First-principles data

MACE-MPA-0 (machine-learned potential) gives ordered Cs1.5Li1.5As in R-3m a bulk modulus B0 of 15 GPa.
AM05 gives ordered Mo0.75W0.25N in P-6m2 (+0.8% [11-20] uniaxial strain) a computed electronic band gap of 0.0 eV.
SevenNet-l3i5 (machine-learned potential) predicts that CuGaSTe in I2_12_12_1 has a VRH shear modulus G of 21.05 GPa, an E_VRH of 56.42 GPa, a Poisson's ratio from the Hill-averaged bulk and shear moduli of 0.340, a polycrystalline longitudinal sound velocity of 4.090 km/s, an isotropic aggregate VS of 2.014 km/s and a θD from the mean sound velocity of 235.3 K.
PBEsol predicts that L12 PdCu3 in Pm-3m (at 3 GPa) (remark: without LO-TO splitting) has a highest optical phonon frequency at Γ of 258 cm^-1.
LDA gives K2MgZnSTe2 in Cm a computed direct gap Eg,dir of 1.915 eV.
PBE0 gives scandium indium aluminum nitride (Sc3In2Al2N7) in R-3m a lowest zone-center optical phonon frequency (negative if imaginary) of 77.09 cm^-1.
MACE-MPA-0 (machine-learned potential) predicts that Sr4NiPtCu2P4 in Imm2 ((001) biaxial strain, ε = -2%) (remark: without LO-TO splitting) has a highest optical phonon frequency at Γ of 294 cm^-1.
PBEsol gives the Sc-Au-Zn compound ScAuZn2 in I4/mmm (lattice parameters set to ScIrZn2 values) an in-plane ρλ product of 14.66 10⁻¹⁶ Ω m² and a c-axis resistivity scaling figure of merit (ρ0λ) of 11.37 10⁻¹⁶ Ω m².
r2SCAN gives L11 PtCu in R-3m a mean atomic volume of 14 Å³ per atom.
GAM gives ordered SnS0.2Se0.8 in C2/m a ΔEf of -0.3 eV atom⁻¹.
r2SCAN gives ordered Mg0.25Cd0.5Hg0.25S in Pm (+1.2% [001] uniaxial strain) (remark: without LO-TO splitting) a highest optical phonon frequency at Γ of 334 cm^-1.
r2SCAN gives wurtzite MgTe (-3% [11-20] uniaxial strain) a strain energy per atom of 3.755 meV/atom and a σ_uniaxial (tensile > 0) of -1.201 GPa.
HSE06 gives ordered PbS0.5Se0.25Te0.25 in P4mm a unit-cell parameter a of 4.360 Å, a c-axis lattice parameter of 12.57 Å, a calculated density of 7.639 g cm⁻³, an average nearest-neighbour interatomic distance of 2.897 Å, a minimum first-shell distance around S of 2.784 Å and a longest S bond length in the first coordination shell of 3.151 Å.
PBEsol gives zirconium platinum silicide (Zr2PtSi2) in Immm a ΔEf of -1.1 eV atom⁻¹.
rev-vdW-DF2 gives HfWS2Te2 in P-6m2 a mean atomic volume of 24 Å³ per atom.
PBEsol predicts that indium tantalum fluoride (InTaF6) in Fm-3m has an elastic constant C44 of 0.59 GPa and a Poisson's ratio from the Hill-averaged bulk and shear moduli of 0.400.
r2SCAN+D3(BJ)-ATM gives yttrium vanadium copper telluride (YVCu2Te4) in P2/m a net magnetization of 0.3 μ_B/atom.
r2SCAN+rVV10 gives the Mn-Co-Pt compound MnCo5Pt2 in I4/mmm a mean atomic volume of 12 Å³ per atom.
PBEsol gives ordered Ge0.75Si0.25 in P3m1 (+2% biaxial strain in (0001), no Poisson relaxation) a strain energy per atom of 10.07 meV/atom and a mean in-plane stress (negative in compression) of 3.458 GPa.
WC predicts that MgZnAl in Imma has an average DOS within approximately ±0.2 eV of the Fermi level of 0.376 states/eV per atom.
PBEsol predicts that MgCd2Zn2Se5 in Imm2 has a harmonic mean of the directional hole effective masses of 0.260 mₑ, a VRH shear modulus G of 19.18 GPa, an E_VRH of 51.60 GPa, a Poisson's ratio from the Hill-averaged bulk and shear moduli of 0.345 and a polycrystalline longitudinal sound velocity of 3.996 km/s.
LDA predicts that the Zr-Au-Ag compound Zr2Au3Ag in P4mm (remark: doubtful: it includes the strain energy of another functional's geometry) has a ΔEf of -0.5 eV atom⁻¹.
PBEsol gives beta-WSi2 ((10-10) biaxial strain, ε = +1%) (remark: doubtful: the gap is so narrow that the bands may be crossed or inverted) a computed electronic band gap of 0.0 eV. When WSi2 (hexagonal, P6222) is measured, the band gap is 0.4 eV (film, resistivity vs temperature).
MACE-MPA-0 (machine-learned potential) gives the Li-Ag-Cu compound Li5AgCu4 in Cmmm (-0.75% [100] uniaxial strain) (remark: without LO-TO splitting) a highest optical phonon frequency at Γ of 408 cm^-1.